Relaxed structures from a DFT study of the reaction O-InMe2* + O3 → O-InMe(OOOMe)* (oxidant's insertion; following O-H* + InMe3 → O-InMe2* + CH4; the grafted In is bonded to one O and one OH of the surface) on hydroxylated bixbyite In2O3(111), with 3.4 bridging OH per nm²

They can include metastable forms and reference structures, such as a clean host or a free molecule. Learned potentials proposed many of the starting structures, and made any amorphous part.

A slab (C2H17In49O81), relaxed in r2SCAN+rVV10 with the first 49 atoms held:
149
Lattice="14.3236 0 0 -7.1618 12.4046 0 0 0 27.5" pbc="T T F"
H 4.276 0.312 6.001
H 11.913 3.546 6
H 5.291 8.563 6
H 0.086 6.326 6.257
H -1.729 9.163 6.256
H 1.632 9.319 6.257
O 4.125 0.157 6.938
O 12.12 3.493 6.937
O 5.232 8.755 6.94
O -0.043 6.332 7.211
O 1.694 9.202 7.21
O -1.659 9.272 7.21
O 3.449 5.996 7.622
O -3.696 6.416 7.621
O 0.241 12.394 7.621
O 8.838 3.029 7.812
O 5.363 3.233 7.812
O 7.277 6.14 7.812
O 10.528 0.13 7.859
O 2.008 3.218 7.858
O 8.942 9.052 7.859
In -1.904 5.331 8.169
In 3.492 8.091 8.17
In -1.595 11.385 8.169
In 3.666 1.933 8.328
In 7.031 1.986 8.265
In 10.812 2.209 8.328
In 9.084 5.096 8.264
In 5.364 5.319 8.264
In 7 8.26 8.328
In -0.003 8.269 8.389
In 1.7 5.216 8.525
In -3.497 8.32 8.525
In 1.79 11.269 8.525
In 0.347 2.245 8.673
In -5.394 10.978 8.673
In 5.04 11.583 8.672
O 1.87 0.644 8.817
O 12.826 1.298 8.816
O 6.782 10.46 8.818
O -0.257 4.351 9.133
O 3.517 10.007 9.134
O -3.268 10.448 9.133
O 5.279 0.783 9.196
O 11.002 4.181 9.196
O 5.198 7.437 9.195
O -1.653 7.294 9.305
O 1.667 7.327 9.305
O -0.021 10.185 9.306
O 7.323 2.227 10.339
O 5.444 4.94 10.33
O 8.723 5.189 10.338
O 10.542 1.834 10.548
O 3.476 2.351 10.527
O 7.451 8.206 10.523
O 1.94 4.888 10.688
O -3.902 8.273 10.69
O 1.954 11.654 10.705
O 0.299 2.031 10.84
O -5.549 11.141 10.833
O 5.263 11.648 10.843
In 2.048 0.872 11.171
In 5.388 1.309 11.187
In 12.548 1.353 11.155
In 10.497 4.035 11.21
In 5.563 7.081 11.216
In 6.894 10.18 11.175
In -0.003 4.15 11.305
In -3.578 10.33 11.306
In 3.579 10.333 11.317
In 7.159 4.121 11.362
In 0.267 10.482 11.436
In 8.771 1.184 11.533
In 3.808 4.229 11.47
In 1.778 6.933 11.456
In 8.902 6.979 11.465
In -2.062 7.387 11.458
O -0.293 6.261 11.77
O 1.859 9.036 11.776
O -1.59 9.537 11.784
O -1.929 3.402 11.927
O 5.196 9.046 11.967
O -3.267 12.387 11.95
O 6.851 0.052 12.086
O 10.834 5.919 12.134
O 3.756 6.423 12.131
O 5.599 3.04 12.387
O 8.883 3.262 12.391
O 6.993 6.016 12.374
O 1.642 0.985 13.314
O 12.684 0.982 13.273
O 7.259 10.466 13.27
O 0.268 3.975 13.471
O 3.322 4.067 13.48
O 9.024 7.468 13.468
O -3.874 10.163 13.462
O 3.552 10.679 13.46
O 9.056 0.748 13.64
O 1.483 7.008 13.796
O -1.861 7.62 13.792
In 2.102 9.11 13.947
O 0.359 10.267 13.905
In -0.341 6.044 13.958
In -1.783 9.676 13.965
In -1.675 3.076 14.1
In -3.759 12.301 14.093
In 7.124 0.075 14.204
In 5.379 9.487 14.161
In 7.149 12.373 14.243
In 3.488 6.086 14.332
In 10.651 6.336 14.333
In 10.964 0.179 14.427
In 5.215 3.224 14.449
In 7.278 6.304 14.448
In 1.852 2.952 14.489
In 8.949 2.952 14.475
In 8.751 9.286 14.463
O -1.997 5.071 14.78
O 3.785 8.168 14.753
O -1.867 11.619 14.776
O 7.004 2.134 14.9
O 8.939 5.04 14.888
O 5.454 5.268 14.895
O 3.671 1.841 15.017
O 10.89 2.303 14.966
O 6.918 8.299 15.043
O 5.551 11.399 15.302
O 0.027 1.972 15.374
O -5.445 11.389 15.377
O 2.15 4.827 15.671
O -4.082 8.125 15.68
H -0.002 1.9 16.337
H -5.396 11.601 16.322
O 2.976 11.949 16.336
H 2.288 4.792 16.623
H -4.171 8.014 16.631
H 9.751 0.308 16.778
O 3.138 2.333 17.168
H 3.85 8.853 17.322
In 4.861 11.359 17.349
H 12.302 1.643 17.453
H 5.601 8.762 17.506
O 1.764 0.704 17.619
O 2.933 1.252 17.799
C 4.703 9.28 17.848
C 12.624 0.867 18.151
H 13.705 0.912 18.291
H 4.586 9.135 18.921
H 12.155 1.058 19.117

A slab (C2H17In49O81), relaxed in r2SCAN+rVV10 with the first 49 atoms held:
149
Lattice="14.3236 0 0 -7.1618 12.4046 0 0 0 27.5" pbc="T T F"
H 4.276 0.312 6.001
H 11.913 3.546 6
H 5.291 8.563 6
H 0.086 6.326 6.257
H -1.729 9.163 6.256
H 1.632 9.319 6.257
O 4.125 0.157 6.938
O 12.12 3.493 6.937
O 5.232 8.755 6.94
O -0.043 6.332 7.211
O 1.694 9.202 7.21
O -1.659 9.272 7.21
O 3.449 5.996 7.622
O -3.696 6.416 7.621
O 0.241 12.394 7.621
O 8.838 3.029 7.812
O 5.363 3.233 7.812
O 7.277 6.14 7.812
O 10.528 0.13 7.859
O 2.008 3.218 7.858
O 8.942 9.052 7.859
In -1.904 5.331 8.169
In 3.492 8.091 8.17
In -1.595 11.385 8.169
In 3.666 1.933 8.328
In 7.031 1.986 8.265
In 10.812 2.209 8.328
In 9.084 5.096 8.264
In 5.364 5.319 8.264
In 7 8.26 8.328
In -0.003 8.269 8.389
In 1.7 5.216 8.525
In -3.497 8.32 8.525
In 1.79 11.269 8.525
In 0.347 2.245 8.673
In -5.394 10.978 8.673
In 5.04 11.583 8.672
O 1.87 0.644 8.817
O 12.826 1.298 8.816
O 6.782 10.46 8.818
O -0.257 4.351 9.133
O 3.517 10.007 9.134
O -3.268 10.448 9.133
O 5.279 0.783 9.196
O 11.002 4.181 9.196
O 5.198 7.437 9.195
O -1.653 7.294 9.305
O 1.667 7.327 9.305
O -0.021 10.185 9.306
O 7.324 2.228 10.34
O 5.445 4.941 10.331
O 8.723 5.187 10.34
O 10.54 1.833 10.548
O 3.476 2.354 10.524
O 7.451 8.203 10.522
O 1.943 4.89 10.685
O -3.901 8.276 10.694
O 1.954 11.653 10.707
O 0.299 2.03 10.836
O -5.549 11.139 10.831
O 5.261 11.645 10.84
In 12.548 1.354 11.143
In 2.053 0.871 11.167
In 5.387 1.311 11.187
In 10.501 4.034 11.212
In 5.565 7.075 11.212
In 6.895 10.179 11.164
In 0.003 4.148 11.307
In -3.579 10.335 11.314
In 3.576 10.333 11.314
In 7.157 4.119 11.366
In 0.265 10.482 11.439
In 8.769 1.183 11.534
In 3.809 4.229 11.473
In 1.781 6.93 11.454
In 8.905 6.978 11.467
In -2.06 7.389 11.46
O -0.291 6.262 11.771
O 1.859 9.034 11.776
O -1.591 9.539 11.79
O -1.924 3.399 11.931
O 5.192 9.044 11.957
O -3.26 12.388 11.95
O 6.856 0.055 12.086
O 10.837 5.918 12.133
O 3.758 6.435 12.132
O 5.595 3.041 12.39
O 8.884 3.257 12.391
O 6.996 6.017 12.375
O 1.636 0.976 13.292
O 12.665 0.96 13.254
O 7.257 10.456 13.26
O 0.28 3.974 13.471
O 3.305 4.084 13.474
O 9.027 7.468 13.47
O -3.878 10.185 13.476
O 3.548 10.674 13.467
O 9.056 0.739 13.652
O 1.487 7.003 13.802
O -1.861 7.621 13.793
In 2.101 9.097 13.945
O 0.364 10.265 13.911
In -0.34 6.039 13.958
In -1.788 9.678 13.97
In -1.652 3.067 14.103
In 5.383 9.46 14.129
In -3.743 12.341 14.112
In 7.114 0.081 14.204
In 7.154 12.378 14.209
In 3.49 6.078 14.337
In 10.655 6.336 14.332
In 10.969 0.187 14.4
In 1.862 2.931 14.49
In 8.943 2.956 14.473
In 5.179 3.198 14.457
In 7.276 6.295 14.452
In 8.752 9.291 14.459
O -1.994 5.067 14.784
O 3.786 8.169 14.777
O -1.858 11.614 14.785
O 7.004 2.136 14.899
O 8.943 5.041 14.897
O 5.455 5.255 14.894
O 3.653 1.841 15.036
O 10.893 2.313 14.955
O 6.919 8.295 15.044
O -0.005 1.956 15.341
O 5.56 11.361 15.273
O -5.469 11.41 15.391
O 2.163 4.806 15.687
O -4.081 8.131 15.682
H -0.216 1.728 16.279
H -5.477 11.575 16.341
O 3.179 12.115 16.443
H 2.254 4.807 16.644
H -4.174 8.021 16.632
H 9.973 0.495 16.862
H 11.56 2.369 17.348
In 5.028 11.416 17.295
O 13.564 0.62 17.525
H 4.953 8.818 17.925
C 11.358 2.31 18.421
H 10.279 2.279 18.591
C 4.913 9.704 18.557
O 13.295 1.086 18.844
O 11.847 1.089 18.981
H 11.786 3.16 18.953
H 3.973 9.725 19.106
H 5.745 9.697 19.257

A slab (C2H17In49O81), relaxed in r2SCAN+rVV10 with the first 49 atoms held:
149
Lattice="14.3236 0 0 -7.1618 12.4046 0 0 0 27.5" pbc="T T F"
H 4.276 0.312 6.001
H 11.913 3.546 6
H 5.291 8.563 6
H 0.086 6.326 6.257
H -1.729 9.163 6.256
H 1.632 9.319 6.257
O 4.125 0.157 6.938
O 12.12 3.493 6.937
O 5.232 8.755 6.94
O -0.043 6.332 7.211
O 1.694 9.202 7.21
O -1.659 9.272 7.21
O 3.449 5.996 7.622
O -3.696 6.416 7.621
O 0.241 12.394 7.621
O 8.838 3.029 7.812
O 5.363 3.233 7.812
O 7.277 6.14 7.812
O 10.528 0.13 7.859
O 2.008 3.218 7.858
O 8.942 9.052 7.859
In -1.904 5.331 8.169
In 3.492 8.091 8.17
In -1.595 11.385 8.169
In 3.666 1.933 8.328
In 7.031 1.986 8.265
In 10.812 2.209 8.328
In 9.084 5.096 8.264
In 5.364 5.319 8.264
In 7 8.26 8.328
In -0.003 8.269 8.389
In 1.7 5.216 8.525
In -3.497 8.32 8.525
In 1.79 11.269 8.525
In 0.347 2.245 8.673
In -5.394 10.978 8.673
In 5.04 11.583 8.672
O 1.87 0.644 8.817
O 12.826 1.298 8.816
O 6.782 10.46 8.818
O -0.257 4.351 9.133
O 3.517 10.007 9.134
O -3.268 10.448 9.133
O 5.279 0.783 9.196
O 11.002 4.181 9.196
O 5.198 7.437 9.195
O -1.653 7.294 9.305
O 1.667 7.327 9.305
O -0.021 10.185 9.306
O 7.325 2.229 10.339
O 5.447 4.94 10.33
O 8.725 5.187 10.341
O 10.542 1.833 10.548
O 3.476 2.354 10.523
O 7.452 8.202 10.521
O 1.942 4.89 10.685
O -3.9 8.277 10.695
O 1.955 11.653 10.707
O 0.298 2.03 10.836
O -5.551 11.139 10.832
O 5.26 11.647 10.841
In 12.55 1.354 11.147
In 2.055 0.87 11.167
In 5.386 1.312 11.187
In 10.501 4.035 11.212
In 5.566 7.072 11.211
In 6.893 10.177 11.161
In 0.001 4.147 11.308
In -3.58 10.337 11.315
In 3.576 10.329 11.309
In 7.16 4.119 11.368
In 0.265 10.481 11.439
In 8.77 1.184 11.531
In 3.81 4.23 11.471
In 1.781 6.93 11.454
In 8.905 6.98 11.469
In -2.06 7.39 11.46
O -0.291 6.262 11.77
O 1.859 9.034 11.776
O -1.592 9.54 11.791
O -1.927 3.396 11.935
O 5.19 9.039 11.95
O -3.259 12.388 11.952
O 6.857 0.057 12.083
O 10.835 5.92 12.135
O 3.759 6.435 12.131
O 5.598 3.041 12.39
O 8.888 3.255 12.395
O 6.998 6.018 12.376
O 1.641 0.978 13.287
O 12.671 0.962 13.265
O 7.236 10.454 13.26
O 0.277 3.974 13.47
O 3.309 4.088 13.47
O 9.024 7.474 13.473
O -3.881 10.187 13.477
O 3.56 10.671 13.46
O 9.057 0.74 13.65
O 1.486 7.005 13.802
O -1.859 7.622 13.793
In 2.101 9.1 13.946
O 0.365 10.268 13.908
In -0.339 6.039 13.957
In -1.79 9.679 13.97
In -1.657 3.07 14.108
In 5.38 9.456 14.124
In -3.745 12.341 14.121
In 7.111 0.082 14.198
In 7.164 12.375 14.211
In 3.491 6.079 14.337
In 10.654 6.34 14.333
In 10.965 0.18 14.392
In 1.869 2.936 14.484
In 8.95 2.954 14.478
In 5.184 3.199 14.457
In 7.277 6.297 14.452
In 8.749 9.297 14.467
O -1.998 5.068 14.781
O 3.785 8.17 14.775
O -1.857 11.614 14.785
O 7.009 2.134 14.901
O 8.945 5.041 14.893
O 5.457 5.256 14.893
O 3.66 1.844 15.029
O 10.898 2.299 14.98
O 6.915 8.297 15.047
O 0.017 1.971 15.338
O 5.557 11.373 15.293
O -5.474 11.401 15.378
O 2.166 4.808 15.684
O -4.081 8.128 15.68
H -0.04 1.718 16.279
H -5.641 11.601 16.311
O 3.159 11.987 16.392
H 2.26 4.795 16.64
H -4.152 8.029 16.634
H 9.796 0.257 16.833
In 5.079 11.47 17.304
O 14.143 0.125 17.388
H 11.449 2.013 17.363
C 11.555 1.55 18.339
O 0.315 0.529 18.719
O 0.767 1.708 18.702
H 3.935 9.47 18.695
H 10.667 1.22 18.864
H 12.453 1.717 18.914
H 5.698 9.421 18.939
C 4.823 10.066 18.896
H 4.71 10.593 19.842

A slab (C2H17In49O81), relaxed in r2SCAN+rVV10 with the first 49 atoms held:
149
Lattice="14.3236 0 0 -7.1618 12.4046 0 0 0 27.5" pbc="T T F"
H 4.276 0.312 6.001
H 11.913 3.546 6
H 5.291 8.563 6
H 0.086 6.326 6.257
H -1.729 9.163 6.256
H 1.632 9.319 6.257
O 4.125 0.157 6.938
O 12.12 3.493 6.937
O 5.232 8.755 6.94
O -0.043 6.332 7.211
O 1.694 9.202 7.21
O -1.659 9.272 7.21
O 3.449 5.996 7.622
O -3.696 6.416 7.621
O 0.241 12.394 7.621
O 8.838 3.029 7.812
O 5.363 3.233 7.812
O 7.277 6.14 7.812
O 10.528 0.13 7.859
O 2.008 3.218 7.858
O 8.942 9.052 7.859
In -1.904 5.331 8.169
In 3.492 8.091 8.17
In -1.595 11.385 8.169
In 3.666 1.933 8.328
In 7.031 1.986 8.265
In 10.812 2.209 8.328
In 9.084 5.096 8.264
In 5.364 5.319 8.264
In 7 8.26 8.328
In -0.003 8.269 8.389
In 1.7 5.216 8.525
In -3.497 8.32 8.525
In 1.79 11.269 8.525
In 0.347 2.245 8.673
In -5.394 10.978 8.673
In 5.04 11.583 8.672
O 1.87 0.644 8.817
O 12.826 1.298 8.816
O 6.782 10.46 8.818
O -0.257 4.351 9.133
O 3.517 10.007 9.134
O -3.268 10.448 9.133
O 5.279 0.783 9.196
O 11.002 4.181 9.196
O 5.198 7.437 9.195
O -1.653 7.294 9.305
O 1.667 7.327 9.305
O -0.021 10.185 9.306
O 7.327 2.235 10.335
O 5.452 4.941 10.328
O 8.725 5.189 10.339
O 10.542 1.833 10.546
O 3.471 2.351 10.523
O 7.451 8.206 10.522
O 1.944 4.89 10.685
O -3.904 8.274 10.691
O 1.957 11.65 10.71
O 0.299 2.03 10.838
O -5.551 11.141 10.832
O 5.258 11.644 10.846
In 12.547 1.352 11.148
In 2.047 0.869 11.172
In 5.385 1.315 11.184
In 10.498 4.035 11.209
In 5.57 7.08 11.212
In 6.894 10.181 11.165
In 0.002 4.149 11.306
In -3.58 10.335 11.309
In 3.572 10.325 11.324
In 7.161 4.119 11.366
In 0.267 10.481 11.448
In 8.769 1.184 11.528
In 3.815 4.229 11.461
In 1.784 6.931 11.456
In 8.905 6.978 11.464
In -2.06 7.388 11.457
O -0.292 6.258 11.771
O 1.865 9.027 11.782
O -1.6 9.535 11.773
O -1.927 3.4 11.924
O 5.199 9.047 11.966
O -3.269 12.392 11.953
O 6.852 0.07 12.072
O 10.839 5.918 12.133
O 3.768 6.425 12.126
O 5.596 3.043 12.386
O 8.887 3.259 12.393
O 6.999 6.018 12.373
O 1.621 0.97 13.31
O 12.676 0.972 13.267
O 7.263 10.46 13.267
O 0.273 3.962 13.474
O 3.309 4.07 13.46
O 9.032 7.464 13.467
O -3.875 10.182 13.47
O 3.548 10.655 13.487
O 9.064 0.741 13.638
O 1.503 6.987 13.785
O -1.853 7.623 13.793
O 0.345 10.294 13.824
In -0.331 6.041 13.958
In 2.078 9.097 13.973
In -1.783 9.683 13.954
In -1.673 3.075 14.088
In 5.399 9.485 14.142
In -3.739 12.336 14.11
In 7.118 0.079 14.188
In 7.146 12.369 14.233
In 3.494 6.049 14.324
In 10.659 6.335 14.33
In 10.966 0.176 14.419
In 7.276 6.289 14.449
In 1.87 2.927 14.47
In 8.951 2.948 14.475
In 5.188 3.185 14.454
In 8.761 9.284 14.452
O 3.829 8.132 14.726
O -1.989 5.069 14.779
O -1.857 11.614 14.788
O 7.009 2.128 14.895
O 8.947 5.038 14.89
O 5.459 5.24 14.889
O 3.654 1.836 15.034
O 10.897 2.301 14.968
O 6.927 8.293 15.035
O 5.562 11.388 15.298
O 0.016 1.959 15.384
O -5.453 11.395 15.4
O 2.171 4.793 15.675
O -4.08 8.126 15.683
H -0.15 1.943 16.334
O 1.647 8.734 16.254
H -5.389 11.511 16.354
O 3.044 11.991 16.376
H 2.244 4.833 16.633
H -4.186 7.998 16.63
H 9.815 0.349 16.815
O 1.306 9.828 16.919
H 4.238 8.73 17.097
In 4.914 11.346 17.344
H 12.42 1.622 17.564
C 4.766 9.273 17.881
H 5.776 8.869 17.957
H -0.407 0.818 18.134
C 12.823 0.802 18.164
O 1.463 9.774 18.159
H 4.25 9.14 18.831
H 12.522 0.952 19.2

A slab (C2H17In49O81), relaxed in r2SCAN+rVV10 with the first 49 atoms held:
149
Lattice="14.3236 0 0 -7.1618 12.4046 0 0 0 27.5" pbc="T T F"
H 4.276 0.312 6.001
H 11.913 3.546 6
H 5.291 8.563 6
H 0.086 6.326 6.257
H -1.729 9.163 6.256
H 1.632 9.319 6.257
O 4.125 0.157 6.938
O 12.12 3.493 6.937
O 5.232 8.755 6.94
O -0.043 6.332 7.211
O 1.694 9.202 7.21
O -1.659 9.272 7.21
O 3.449 5.996 7.622
O -3.696 6.416 7.621
O 0.241 12.394 7.621
O 8.838 3.029 7.812
O 5.363 3.233 7.812
O 7.277 6.14 7.812
O 10.528 0.13 7.859
O 2.008 3.218 7.858
O 8.942 9.052 7.859
In -1.904 5.331 8.169
In 3.492 8.091 8.17
In -1.595 11.385 8.169
In 3.666 1.933 8.328
In 7.031 1.986 8.265
In 10.812 2.209 8.328
In 9.084 5.096 8.264
In 5.364 5.319 8.264
In 7 8.26 8.328
In -0.003 8.269 8.389
In 1.7 5.216 8.525
In -3.497 8.32 8.525
In 1.79 11.269 8.525
In 0.347 2.245 8.673
In -5.394 10.978 8.673
In 5.04 11.583 8.672
O 1.87 0.644 8.817
O 12.826 1.298 8.816
O 6.782 10.46 8.818
O -0.257 4.351 9.133
O 3.517 10.007 9.134
O -3.268 10.448 9.133
O 5.279 0.783 9.196
O 11.002 4.181 9.196
O 5.198 7.437 9.195
O -1.653 7.294 9.305
O 1.667 7.327 9.305
O -0.021 10.185 9.306
O 7.324 2.226 10.341
O 5.445 4.941 10.33
O 8.723 5.187 10.341
O 10.539 1.833 10.55
O 3.477 2.354 10.521
O 7.45 8.201 10.521
O 1.943 4.888 10.686
O -3.901 8.276 10.693
O 1.954 11.654 10.71
O 0.299 2.03 10.835
O -5.548 11.142 10.829
O 5.259 11.645 10.84
In 12.548 1.355 11.144
In 2.056 0.872 11.162
In 5.389 1.31 11.187
In 10.5 4.033 11.213
In 5.565 7.073 11.211
In 6.894 10.177 11.157
In 0.002 4.147 11.307
In -3.579 10.336 11.313
In 3.575 10.336 11.317
In 7.158 4.118 11.366
In 0.265 10.483 11.439
In 8.77 1.183 11.541
In 3.81 4.228 11.472
In 1.782 6.929 11.452
In 8.905 6.979 11.47
In -2.061 7.389 11.461
O -0.289 6.261 11.769
O 1.859 9.034 11.777
O -1.589 9.54 11.788
O -1.923 3.4 11.93
O 5.185 9.043 11.954
O -3.261 12.39 11.952
O 6.858 0.056 12.09
O 10.835 5.918 12.134
O 3.758 6.431 12.133
O 5.591 3.042 12.388
O 8.882 3.253 12.393
O 6.995 6.017 12.376
O 7.258 10.446 13.245
O 1.641 0.992 13.287
O 12.67 0.96 13.254
O 0.279 3.972 13.476
O 3.306 4.08 13.475
O 9.027 7.472 13.472
O -3.873 10.181 13.469
O 3.547 10.677 13.481
O 9.058 0.73 13.665
O 1.488 6.999 13.804
O -1.859 7.622 13.787
In 2.099 9.092 13.942
O 0.364 10.263 13.917
In -0.341 6.042 13.955
In -1.789 9.679 13.97
In -1.655 3.072 14.105
In 5.387 9.453 14.122
In -3.748 12.335 14.114
In 7.112 0.082 14.209
In 7.167 12.37 14.191
In 3.492 6.077 14.337
In 10.654 6.338 14.334
In 10.979 0.192 14.407
In 1.86 2.929 14.484
In 8.939 2.958 14.478
In 5.176 3.199 14.455
In 7.276 6.298 14.452
In 8.756 9.296 14.464
O -1.993 5.073 14.779
O 3.786 8.168 14.776
O -1.86 11.616 14.787
O 6.997 2.138 14.892
O 10.889 2.324 14.939
O 8.94 5.044 14.892
O 5.454 5.255 14.893
O 6.919 8.295 15.046
O 3.651 1.838 15.052
O -0.014 1.941 15.348
O 5.583 11.35 15.257
O -5.466 11.406 15.363
O 2.174 4.796 15.692
O -4.074 8.134 15.676
H -0.224 1.734 16.285
H -5.533 11.629 16.309
O 3.328 12.327 16.54
H -4.145 8.042 16.63
H 2.237 4.829 16.65
H 10.356 0.832 16.838
In 5.131 11.443 17.28
H 2.904 1.343 17.355
O 13.439 0.765 17.725
H 1.403 2.235 17.715
O 1.366 0.169 17.914
H 5.182 8.843 17.894
C 2.049 1.412 18.034
C 5.041 9.718 18.527
O 0.107 0.288 18.639
H 4.068 9.67 19.012
H 2.377 1.569 19.062
H 5.827 9.767 19.277

A slab (C2H17In49O81), relaxed in r2SCAN+rVV10 with the first 49 atoms held:
149
Lattice="14.3236 0 0 -7.1618 12.4046 0 0 0 27.5" pbc="T T F"
H 4.276 0.312 6.001
H 11.913 3.546 6
H 5.291 8.563 6
H 0.086 6.326 6.257
H -1.729 9.163 6.256
H 1.632 9.319 6.257
O 4.125 0.157 6.938
O 12.12 3.493 6.937
O 5.232 8.755 6.94
O -0.043 6.332 7.211
O 1.694 9.202 7.21
O -1.659 9.272 7.21
O 3.449 5.996 7.622
O -3.696 6.416 7.621
O 0.241 12.394 7.621
O 8.838 3.029 7.812
O 5.363 3.233 7.812
O 7.277 6.14 7.812
O 10.528 0.13 7.859
O 2.008 3.218 7.858
O 8.942 9.052 7.859
In -1.904 5.331 8.169
In 3.492 8.091 8.17
In -1.595 11.385 8.169
In 3.666 1.933 8.328
In 7.031 1.986 8.265
In 10.812 2.209 8.328
In 9.084 5.096 8.264
In 5.364 5.319 8.264
In 7 8.26 8.328
In -0.003 8.269 8.389
In 1.7 5.216 8.525
In -3.497 8.32 8.525
In 1.79 11.269 8.525
In 0.347 2.245 8.673
In -5.394 10.978 8.673
In 5.04 11.583 8.672
O 1.87 0.644 8.817
O 12.826 1.298 8.816
O 6.782 10.46 8.818
O -0.257 4.351 9.133
O 3.517 10.007 9.134
O -3.268 10.448 9.133
O 5.279 0.783 9.196
O 11.002 4.181 9.196
O 5.198 7.437 9.195
O -1.653 7.294 9.305
O 1.667 7.327 9.305
O -0.021 10.185 9.306
O 7.322 2.227 10.339
O 5.444 4.943 10.33
O 8.723 5.188 10.339
O 10.539 1.833 10.549
O 3.474 2.354 10.523
O 7.45 8.203 10.523
O 1.944 4.89 10.685
O -3.901 8.274 10.694
O 1.954 11.653 10.708
O 0.299 2.03 10.836
O -5.548 11.14 10.831
O 5.261 11.645 10.84
In 12.547 1.354 11.143
In 2.052 0.871 11.167
In 5.387 1.311 11.187
In 10.499 4.032 11.212
In 5.565 7.076 11.212
In 6.896 10.179 11.163
In 0.005 4.148 11.306
In -3.578 10.335 11.313
In 3.576 10.337 11.317
In 7.155 4.12 11.364
In 0.265 10.483 11.439
In 8.766 1.183 11.535
In 3.809 4.228 11.474
In 1.782 6.931 11.453
In 8.905 6.978 11.466
In -2.06 7.387 11.46
O -0.288 6.261 11.772
O 1.862 9.035 11.777
O -1.59 9.538 11.788
O -1.921 3.4 11.923
O 5.191 9.046 11.96
O -3.263 12.389 11.95
O 6.852 0.054 12.087
O 10.839 5.915 12.134
O 3.759 6.435 12.133
O 5.589 3.044 12.387
O 8.878 3.259 12.389
O 6.996 6.018 12.376
O 1.634 0.979 13.296
O 12.668 0.957 13.254
O 7.264 10.455 13.259
O 0.28 3.971 13.474
O 3.302 4.085 13.475
O 9.029 7.465 13.469
O -3.875 10.181 13.472
O 3.551 10.679 13.478
O 9.051 0.734 13.649
O 1.489 7.003 13.804
O -1.86 7.62 13.791
In 2.102 9.096 13.944
O 0.365 10.263 13.911
In -0.337 6.04 13.959
In -1.785 9.678 13.968
In -1.652 3.069 14.089
In 5.387 9.459 14.13
In -3.74 12.341 14.109
In 7.114 0.081 14.209
In 7.156 12.377 14.209
In 3.491 6.079 14.337
In 10.657 6.335 14.33
In 10.964 0.199 14.407
In 1.862 2.931 14.495
In 8.932 2.955 14.47
In 5.175 3.2 14.456
In 7.277 6.293 14.453
In 8.757 9.288 14.455
O -1.989 5.069 14.79
O 3.787 8.17 14.778
O -1.858 11.613 14.784
O 6.995 2.139 14.886
O 10.885 2.331 14.911
O 8.945 5.042 14.905
O 5.453 5.256 14.894
O 3.651 1.841 15.036
O 6.922 8.293 15.044
O 5.579 11.352 15.275
O -0.009 1.944 15.359
O -5.456 11.405 15.391
O 2.161 4.805 15.691
O -4.079 8.13 15.682
H -0.275 1.777 16.292
H -5.415 11.557 16.342
O 3.198 12.249 16.479
H 2.269 4.801 16.647
H -4.177 8.017 16.632
H 10.289 0.73 16.869
H -1.825 3.36 17.081
In 5.006 11.441 17.274
H 10.818 3.822 17.361
O 13.209 0.843 17.606
C 11.704 3.39 17.828
H 5.177 8.866 17.969
O 11.323 2.079 18.219
C 4.987 9.753 18.573
O 12.516 1.413 18.722
H 12.012 3.974 18.698
H 4.012 9.674 19.049
H 5.758 9.857 19.333
